Simulation summary

PBEsol gives a neutral interstitial Cu atom in orthorhombic Hg$_4$GaVO$_8$ (F222) (28-atom simulation cell) a largest shift of a host atom of 0.601 Å.